Simulation summary

Cs2CuSb in Cmcm by HSEsol -> computed bandgap 1.42 eV
BaPr2Sc2O7 in P42/mnm by GW (G0W0 from r2SCAN) (remark: 4f levels left out) -> computed bandgap 5.94 eV